Within r²SCAN+rVV10, a gain peak (mostly the Ge-H stretch of GeH bonded to Ge and two Si) in the infrared difference spectrum (after less before, reacting groups only, field normal to the surface, 20 cm-1 line width) of the step SiH3CH3(g) → SiH2CH3* + H* (at two bonded surface atoms (bare Ge and bare Ge)) on Si(110) covered with hydrogen except at the reacting site (simulation cell of 1.3 nm²) (remark: not checked against measurements; the product may have lower forms) is found to have an infrared intensity gained (per cell, as that of one line of the same height) of 14 km/mol.